Computed values

formula, symmetry, theory, result
ScCoKF6, P312, HSE06, largest unsigned sphere-projected magnetic moment among cobalt sites 2.66 μB
Pd12Ag5Au, C2/m, r2SCAN, D(E_F) 0.98 per eV per atom
Rh4TaMg3, R-3m, r2SCAN, N(E_F) including spin-orbit coupling 0.26 per eV per atom; cohesive energy with SOC 4.87 eV per atom
WRb2I2Br4, I4/mmm, r2SCAN+U+rVV10, electron density-of-states effective mass 2.4 m0; N_C (300 K) 9.5e+19 cm⁻³; E(next same-spin CB) − E(lowest CB) 1.04 eV; effective hole mass 2.0 m0; hole density-of-states effective mass 5.3 m0; VB effective density of states at room temperature 3.1e+20 cm⁻³